Within a mean-field microkinetic model on RPBE//rev-vdW-DF2 (worse than guessing on published processes), thermal ALD of CuAl on Al/Cu-terminated η2-CuAl(001) (axes b < c < a) from [Cu(Me-amd)]2, then Al(CH3)2Cl, then H2 (doses: 10 Pa for 2 s then 100 Pa for 10 s then 100 Pa for 10 s, with 5 s purges, Me-amd: N,N'-dimethylacetamidinate) (remark: this model missed its lab check; growth from the precursor alone may be false; the precursor already loosens a ligand as it lands; the model has no sink for the precursor's carbon, so any that stays limits growth; saturation is unsure, as dense layers rebuild the surface; unlimited, CVD-like growth from an endless supply of gas, off the film's composition, with solid C favoured) is found to have a net number of Al atoms deposited per unit area per cycle at 300 °C of 2.4 atoms/nm², a net number of Cu atoms deposited per unit area per cycle at 300 °C of 5.3 atoms/nm², a net number of Al atoms deposited per unit area per cycle at 400 °C of 150 atoms/nm² and a net number of Cu atoms deposited per unit area per cycle at 400 °C of 230 atoms/nm².